Calculated properties

HSE06 hybrid DFT run on ordered Hf0.5Zr0.5O2 (space group Pc), aluminum dopant on a zirconium site adjacent to a tungsten dopant on a hafnium site, polar orthorhombic phase, Hf and Zr in alternate (001) planes, charge -3, spin 1, about C1 symmetry, nucleus: Zr with 7 O at 2.04 to 2.29 Å, 3.44 Å from the atom with the most spin (remark: not checked against measurements) finished: ⁹¹Zr nuclear quadrupole coupling constant (NQCC) = 18.4 MHz, nuclear quadrupole coupling asymmetry η = 0.28
r2SCAN on HSE06 geometries run on monoclinic zirconium(IV) oxide (space group P2_1/c), chlorine dopant on an oxygen site adjacent to a hafnium dopant on a zirconium site, charge 0, spin 1/2, on the O site with 3 Zr at a mean 2.09 Å, about C1 symmetry, nucleus: Zr with 7 O at 2.03 to 2.32 Å, 4.02 Å from the atom with the most spin (remark: not checked against measurements) finished: ⁹¹Zr nuclear quadrupole coupling constant (NQCC) = -26.8 MHz
HSE06 hybrid DFT run on HfO2 (hafnium(IV) oxide) (space group Pca2_1), zirconium dopant on a hafnium site adjacent to a zirconium dopant on a hafnium site, charge -1, spin 1/2, about C1 symmetry, nucleus: Zr with 7 O at 2.08 to 2.40 Å, part of the defect, 3.23 Å from the atom with the most spin (remark: not checked against measurements; the electron may be partly the host's own) finished: ⁹¹Zr nuclear quadrupole coupling constant (NQCC) = -16.1 MHz, nuclear quadrupole coupling asymmetry η = 0.78
PBEsol on HSE06 geometries run on ZrSiO4 (zirconium(IV) silicate) (space group I4_1/amd), lanthanum dopant on a zirconium site adjacent to an oxygen-site vacancy, charge 0, spin 1/2, about Cs symmetry, nucleus: Zr with 8 O at 2.10 to 2.28 Å, 3.64 Å from the atom with the most spin (remark: this charge is never the stable one) finished: ⁹¹Zr nuclear quadrupole coupling constant (NQCC) = 24.5 MHz, net spin within the atom's Voronoi cell = 0.013 electrons
HSE06 hybrid DFT run on alpha-aluminum(III) oxide (space group R-3c), yttrium dopant on an aluminum site adjacent to a zirconium dopant on an aluminum site, charge 0, spin 1/2, about C3 symmetry, nucleus: Zr with 6 O at 2.05 to 2.16 Å, part of the defect and with the most spin (remark: not checked against measurements) finished: ⁹¹Zr nuclear quadrupole coupling constant (NQCC) = 0.55 MHz
r2SCAN on HSE06 geometries run on low quartz (silicon(IV) oxide), zirconium dopant on a silicon site adjacent to copper in an interstitial position, charge 0, spin 1/2, about C1 symmetry, nucleus: Zr with 4 O at 1.93 to 2.00 Å and 1 Cu at 2.61 Å, part of the defect, 2.61 Å from the atom with the most spin (remark: not checked against measurements; this charge is never the stable one) finished: ⁹¹Zr nuclear quadrupole coupling constant (NQCC) = 30.6 MHz